## Rh2ZnSi [Fm-3m]
DFT (r2SCAN) results
reflectance (450 nm): 50 %
reflectance (550 nm): 44 %
reflectance (633 nm): 44 %
reflectance (650 nm): 44 %

## NbReSi [P-62m]
DFT (r2SCAN) results
reflectance (450 nm): 54 %
reflectance (550 nm): 56 %
reflectance (633 nm): 52 %
reflectance (650 nm): 51 %